Simulation summary

Within r²SCAN, MgPt5 (Cmmm) is found to have a DOS near E_F (about ±0.2 eV) of 0.747 states/eV per atom.
Within mBEEF, Al4AuGa2La (P4/mmm) is found to have a DOS near E_F (about ±0.2 eV) of 0.226 states/eV per atom.
Within rev-vdW-DF2, Ag2V3 (I4/mmm) is found to have a DOS near E_F (about ±0.2 eV) of 0.780 states/eV per atom.
Within HSE06, CSi3 (C2/m) (under biaxial strain of +1.5% in the (001) plane) is found to have a DOS near E_F (about ±0.2 eV) of 0.118 states/eV per atom, a strain-induced change in total energy of 4.447 meV atom⁻¹ and an average in-plane normal stress (+ tensile, − compressive) of 3.180 GPa.
IrPt3 (Cmmm) was studied in LDA, where its DOS near E_F (about ±0.2 eV) equals 1.545 states/eV per atom and its average electron speed at the Fermi level equals 3.552 10⁵ m/s.
HfZr2Au (P4/mmm) was studied in MS-B86bl, where its DOS near E_F (about ±0.2 eV) equals 0.762 states/eV per atom and its average electron speed at the Fermi level equals 2.784 10⁵ m/s.
Within PBEsol, La4ZnIn (P4/mmm) is found to have a DOS near E_F (about ±0.2 eV) of 1.289 states/eV per atom, an isotropic shear modulus μ (Hill approximation) of 15.36 GPa, an E_VRH of 40.32 GPa, a C11 of 56.74 GPa, a C12 of 37.68 GPa and a C13 of 29.90 GPa.
FeInPt2 (P4/mmm) was studied in LDA (VWN) (remark: not the ground state), where its DOS near E_F (about ±0.2 eV) equals 0.702 states/eV per atom, its average electron speed at the Fermi level equals 3.977 10⁵ m/s, its near-E_F spin polarization equals -56.39 % and its maximum site-projected spin moment equals 2.936 Bohr magnetons.